C3H8N2O6Zn in #19 by r2SCAN+rVV10 -> average QTAIM atomic volume of N 13.7 Å³, average QTAIM atomic volume of H 4.2 Å³, average QTAIM atomic volume of Zn 8.7 Å³, average QTAIM atomic volume of C 6.4 Å³, average QTAIM atomic volume of O 15.8 Å³
Y3Mg3AgGa2 in #189 by r²SCAN -> average QTAIM atomic volume of Y 18.3 Å³, average QTAIM atomic volume of Mg 8.5 Å³, average QTAIM atomic volume of Ag 45.4 Å³, average QTAIM atomic volume of Ga 39.4 Å³